crystal & symmetry & method & result & experiment \\
\hline
BiLi$_{3}$ & I4/m, tetragonal & DFT-PBE & formation energy per atom -0.45 eV atom⁻¹ & BiLi3 (Fm-3m): formation enthalpy -55.5 kcal/mol, or -0.602 eV/atom (298 K) \\
Al$_{2}$ScBC & P6$_{3}$/mmc, hexagonal & DFT-r2SCAN & volumetric mass density 2.99 g/cc; cohesive energy per atom 5.35 eV atom⁻¹ & - \\
SrFe2O4 & Cmcm & r²SCAN+U & formation energy per atom -2.08 eV atom⁻¹ & - \\
MnCa$_{4}$O$_{5}$ & C2/m, monoclinic & time-dependent LDA & energy of the dominant peak in the electron energy-loss spectrum from time-dependent DFT 36.7 eV & - \\